Calculated properties

Ge3Si4C3 (Cm), neutral Ge vacancy (next to 4 Si), 30-atom cell by DFT (PBEsol) -> electronic DOS in a window of about ±0.4 eV centered on the Fermi energy 0.162 states/eV per atom
Ti6W3Co2Ni intermetallic (Cmmm) by DFT-LDA -> electronic DOS in a window of about ±0.4 eV centered on the Fermi energy 0.917 states/eV per atom
Y2SbTe (R-3m) by HSE06 hybrid DFT -> theoretical E_gap 0.0 eV
ZrAu2Ga intermetallic (Fm-3m) by GAM -> lowest zone-centre optic mode frequency (negative when imaginary) 98.24 cm^-1
FeSb2 (Pnnm), (010) surface, 12.9 Å film by r²SCAN+rVV10 (remark: doubtful: it includes the strain energy of another functional's geometry) -> specific surface energy 1.0 J/m^2
L21 Co2FeSi, zinc at the silicon position (Zn_{Si}), 1 in 8 by PET-OMat-S (machine-learned potential) -> substitution energy 0.7 eV
Ag3PTe4 (Pmn21), bromine at the tellurium position (Br_{Te}) (site 3 of 3), 6.25% Br by optB86b-vdW -> theoretical largest energy gap near the Fermi level 0.376 eV, theoretical energy gap between occupied and unoccupied states 0.000 eV
Rh2In2Sn intermetallic (P-3m1), (10-10) surface plane, 11.5 Å film by r2SCAN meta-GGA -> mean distance to the closest neighbouring atom 2.682 Å, slab thickness d between the centres of the outermost atoms 10.31 Å, smallest interatomic separation 2.581 Å
Ba2LaAg6, (10-10) film, about 7 Å thick ({11-20} on the underlying hexagonal axes), with Hg for the outermost Ag by r2SCAN meta-GGA (remark: doubtful) -> electronic DOS in a window of about ±0.2 eV centered on the Fermi energy 0.852 states/eV per atom
sodium lithium iridium oxide (Na2Li2IrO4) (C2/m) by DFT-LDA (remark: doubtful: it includes the strain energy of another functional's geometry) -> enthalpy of formation -1.7 eV/atom
Y8SbAs3Te4 (R-3m), neutral H interstitial, 32-atom cell by mBEEF -> electronic DOS in a window of about ±0.4 eV centered on the Fermi energy 0.344 states/eV per atom
Sn3GeO8 (Pmmm), N substituting for O (site 4 of 4), 1 in 16 by r2SCAN meta-GGA (remark: doubtful) -> max. atomic spin moment m_s 0.621 Bohr magnetons